Computed values

amorphous InGaZnO₄ with a low mass density of 5.53 g cm⁻³, Ga atom (bonded to 4 O; 2.38 Å from the defect) at an O vacancy holding two H (charge +2; as one H on metal and a hydroxyl; the missing O was bonded to 1 Ga and 2 Zn; nearest metals Ga at 2.1 Å, Zn at 2.2 Å, Zn at 2.5 Å, Zn at 3.3 Å and Ga at 3.9 Å) / LAK on r²SCAN geometries (remark: such values missed their lab check; a learned potential made the glass; the sign means little, as η is near 1) / quadrupole coupling C_Q of ⁷¹Ga 11.5 MHz